DFT results

According to r²SCAN+rVV10, Cu₃Al(001) on top of zinc silicon arsenide (110) (remark: this method failed a lab check: work of separation) has a work of separation of 1.47 J/m². At the r²SCAN level, Sc2FeSi2 (C2/m) shows an atomic volume of 16.5 Å³ per atom. According to r²SCAN+rVV10 with HSE06 band edges, barium antimonate (101̄2) deposited on silicon(100) has a valence band step from Si to BaSb₂O₆ of -3.76 eV and a conduction band step from Si to BaSb₂O₆ of -0.00939 eV. At the r²SCAN+rVV10 level, KHgF₃(100) on top of barium stannate (100) shows a work of separation of 1.82 J/m², a shortest interfacial contact distance of 1.98 angstrom and an interface dipole potential of 0.569 eV.